Computed values

r²SCAN predicts that GePt8Si7 (Pm, no. 6) has a ρ_calc of 12.43 g/cm^3, a ⟨d_NN⟩ of 2.423 Å, a cell parameter a of 5.643 Å, a b-axis lattice constant of 3.614 Å, a lattice constant c of 11.98 Å and a β (conventional cell) of 90.05 deg.

PBE gives NbVAsP (Imm2) a ρ_calc of 6.619 g/cm^3, a ⟨d_NN⟩ of 2.500 Å, a cell parameter a of 3.323 Å, a b-axis lattice constant of 3.337 Å, a lattice constant c of 11.30 Å and a mean bond length between the Nb site and its 6 nearest neighbours of 2.567 Å.